Computed values

1. SnCdP2 chalcopyrite: r²SCAN with independent particles and r²SCAN's gap, at long wavelengths long-wave birefringence by independent particles 0.027, long-wave refractive index by independent particles 3.31 [experiment: refractive index 3.1 (chalcopyrite, at 1600 nm)]
2. SnICl [Pnma]: r²SCAN+rVV10 with independent particles and HSE06's gap, at long wavelengths long-wave birefringence by independent particles 0.251, long-wave refractive index by independent particles 2.49
3. PtY6Br10 [#2]: r²SCAN+rVV10 with independent particles and HSE06's gap, at long wavelengths long-wave birefringence by independent particles 0.140, long-wave refractive index by independent particles 2.54
4. SnCaSiS4 [#62]: r²SCAN+rVV10 with independent particles and HSE06's gap, at long wavelengths long-wave birefringence by independent particles 0.025, long-wave refractive index by independent particles 2.41
5. BaLiSb [#194]: r²SCAN+rVV10 with independent particles and G0W0's gap, at long wavelengths long-wave birefringence by independent particles 0.136, long-wave refractive index by independent particles 2.79
6. TcO3F [#14]: r²SCAN+rVV10 with independent particles and HSE06's gap, at long wavelengths long-wave birefringence by independent particles 0.398, long-wave refractive index by independent particles 2.24
7. SnK2O2 [#19]: r²SCAN+rVV10 with independent particles and HSE06's gap, at long wavelengths long-wave birefringence by independent particles 0.080, long-wave refractive index by independent particles 1.91
8. Ti5MgSb2O16 [#65]: r²SCAN with independent particles and HSE06's gap, at long wavelengths long-wave birefringence by independent particles 0.190, long-wave refractive index by independent particles 2.23
9. UIn2Ba3O9 [#164]: r²SCAN+rVV10 with independent particles and HSE06's gap, at long wavelengths long-wave birefringence by independent particles 0.020, long-wave refractive index by independent particles 2.02
10. ZrHfO2Se2 [#146]: r²SCAN with independent particles and HSE06's gap, at long wavelengths long-wave birefringence by independent particles 0.001, long-wave refractive index by independent particles 2.72
11. NbBrCl3 [#12]: r²SCAN+rVV10 with independent particles and HSE06's gap, at long wavelengths long-wave birefringence by independent particles 0.347, long-wave refractive index by independent particles 2.28
12. SnF3 [#148]: r²SCAN with independent particles and HSE06's gap, at long wavelengths long-wave birefringence by independent particles 0.018, long-wave refractive index by independent particles 1.61
13. RbTi2O2F5 [Pmm2]: r²SCAN with independent particles and HSE06's gap, at long wavelengths long-wave birefringence by independent particles 0.355, long-wave refractive index by independent particles 1.67
14. Rb4Hg3Sn3F18 [P-3]: r²SCAN+rVV10 with independent particles and HSE06's gap, at long wavelengths long-wave birefringence by independent particles 0.309, long-wave refractive index by independent particles 1.70
15. Hg3BO3 [R-3c]: r²SCAN with independent particles and HSE06's gap, at long wavelengths long-wave birefringence by independent particles 0.375, long-wave refractive index by independent particles 2.16
16. defect chalcopyrite Al2CdSe4: r²SCAN with independent particles and HSE06's gap, at long wavelengths long-wave birefringence by independent particles 0.019, long-wave refractive index by independent particles 2.36